With transition-state theory with Eckart tunneling on ωB97M-V//ωB97X-D3(BJ), we obtain for the gas-phase ligand exchange Mo(CH3)2F4 + Al(CH3)3 → Mo(CH3)3F3 + Al(CH3)2F (remark: not checked against measurements; a lower saddle may exist; overstated, as the saddle lies below the reactants; the pair may be trapped as a complex) a log10 of the per-collision reaction probability at 100 °C in the high-pressure limit of -3.0, a log10 of the per-collision reaction probability at 200 °C in the high-pressure limit of -3.8, a log10 of the per-collision reaction probability at 300 °C in the high-pressure limit of -4.2 and a log10 of the per-collision reaction probability at 400 °C in the high-pressure limit of -4.5.
Calculations on a Hf atom (bonded to 6 O at 2.11 to 2.23 Å and 1 F at 2.11 Å; bonded to the added F; 5.2 Å into the amorphous HfO2 from the interface) at an O vacancy with added F (charge +1; 5.5 Å into the amorphous HfO2 from the interface) in a stack of amorphous HfO2 on amorphous In2O3 with HSE06 ΔSCF (remark: atoms' shifts narrowly missed their lab check; one small model of the interface; the frozen core made Hf's shifts 21% too large in test molecules) yield a Hf 4f BE shift (reference: mean peak position inside the amorphous HfO₂, defect absent) of 0.75 eV.